Computed values

Mg2CdSe3 in #12, neutral missing Se atom (V(Se)), Se-rich | r²SCAN+rVV10 | ΔEf: 3.01 eV